DFT results

Calculations on the band of the bend of SiH bonded to three Si (6 modes per cell) at the reacting site before the step Si-H* + Si(nPr)Cl3 → Si-Si(nPr)Cl2* + HCl on Si(100)-(2×1), with one H on each dimer atom (1.2 nm² cell) with rev-vdW-DF2 yield an intensity-weighted centroid of the harmonic frequencies of 590 cm⁻¹.
With r2SCAN+rVV10, we obtain for the band of the bend of CH bonded to two C and Hf (mixed with the Si-O stretch of OH bonded to Si; the 5th highest in wavenumber of 6 such; 2 modes per cell) at the reacting site after the step O-H* + HfCp(NMe2)3 → O-Hf(C5H5)(NMe2)2* + HNMe2 on α-cristobalite SiO2(101) with 4.9 single silanols per nm² (1.6 nm² cell) (remark: such values missed their lab check in r2SCAN+rVV10; the product may have lower forms) an intensity-weighted centroid of the harmonic frequencies of 909 cm⁻¹.